## H-covered pseudomorphic Si0.5Ge0.5(001)-2×1 with the in-plane lattice of Si, film strain −2.0%, reaction GeH4(g) + H* → GeH3* + H2(g) (exchange with a surface group; the molecule's Ge atom gives one of its own H atoms to the leaving group, and takes the surface's) at a surface Si atom, surface cell area 2.36 nm²
HSE06-D3(BJ)//r²SCAN+rVV10 results
remark: not checked against measurements; one random arrangement of the alloy
adsorption energy before reaction (negative if bound): -0.32 eV
reaction energy (from the separated reactants to the separated products): -0.42 eV
reaction energy (from the separated reactants to the adsorbed products, before desorption): -0.48 eV
desorption energy of the gaseous product: 0.06 eV

## F-terminated α-quartz SiO2(0001) (9.7 F/nm²), etch step (*O)2SiF2 + HF(g) → (*O)SiF3 + *OH (HF breaking the Si-O back bond), 1.44 nm² supercell
rev-vdW-DF2//r²SCAN+rVV10 results
remark: not checked against measurements
adsorption energy before reaction (negative if bound): -0.23 eV
reaction energy (from the separated reactants to the product): 0.00 eV
reaction energy (from the separated reactants to the product, at the best site found): -0.32 eV

## otherwise H-covered Si(001)-2×1 with rebonded SB steps, reaction H2Se(g) → SeH* + H* (dissociative adsorption) at two neighbouring rebonded atoms at a step's foot (bare Si and bare Si), 4.73 nm² cell
HSE06-D3(BJ)//r²SCAN+rVV10 results
remark: not checked against measurements
adsorption energy before reaction (negative if bound): -0.41 eV
reaction energy (from the separated reactants to the product): -3.07 eV

## otherwise hydrogen-terminated 4H-SiC(000-1) surface with steps one bilayer high, reaction SiCl4(g) → SiCl3* + Cl* (dissociative adsorption; SiCl3 goes to the C atom and Cl to the Si atom) at an atom of a step's edge and a top atom bonded to it (bare Si and bare C), surface cell area 2.62 nm²
rev-vdW-DF2//r²SCAN+rVV10 results
remark: not checked against measurements
adsorption energy before reaction (negative if bound): -0.38 eV
reaction energy (from the separated reactants to the product): -3.19 eV

## β-Si3N4(0001) passivated by 6.0 NH2 and 6.0 NH per nm², etch step (*N)Si(OH)3 + HF(g) → *NH + SiF(OH)3(g) (HF breaking the last Si-N back bond; once the site has reacted with 2 H2O), surface unit cell of 1.50 nm²
ωB97M-V//r²SCAN+rVV10 with a CCSD(T) cluster correction results
remark: not checked against measurements
adsorption energy before reaction (negative if bound): -0.69 eV
reaction energy (from the separated reactants to the separated products): -0.52 eV
reaction energy (from the separated reactants to the adsorbed products, before desorption): -1.67 eV
desorption energy of the gaseous product: 1.15 eV

## H/Ge(001)-(2×1), reaction PH3(g) + H* → PH2* + H2(g) (exchange with a surface group; the two bonds swap partners) at a surface Ge atom, surface cell area 2.56 nm²
r²SCAN+rVV10 results
remark: not checked against measurements
adsorption energy before reaction (negative if bound): -0.23 eV
reaction energy (from the separated reactants to the separated products): -0.32 eV
reaction energy (from the separated reactants to the adsorbed products, before desorption): -0.34 eV
desorption energy of the gaseous product: 0.02 eV

## (100)-oriented TiN with a clean surface, etch step *Ti + *NH2 + HF(g) → *Ti-F + NH3(g) (HF turning NH2 into NH3; once the site has reacted with 2 HF), surface unit cell of 1.16 nm²
RPBE//r²SCAN+rVV10 results
remark: not checked against measurements
adsorption energy before reaction (negative if bound): -0.24 eV
reaction energy (from the separated reactants to the separated products): -0.63 eV
reaction energy (from the separated reactants to the separated products, at the best site found): -0.73 eV

## non-crystalline Al2O3 with 7.2 F atoms per square nanometre, ligand transfer F* + AlCl(CH3)2 → CH3* + AlFCl(CH3), which hands CH3 to a top Al atom (originally bonded to 2 O and 2 F), surface unit cell of 1.11 nm²
ωB97M-V//r²SCAN+rVV10 results
remark: not checked against measurements; one patch of a glass that a learned potential made; the surface is metastable, as it has a lower form
adsorption energy before reaction (negative if bound): -1.95 eV
reaction energy (from the separated reactants to the separated products): -0.14 eV
reaction energy (from the separated reactants to the adsorbed products, before desorption): -1.43 eV
desorption energy of the gaseous product: 1.30 eV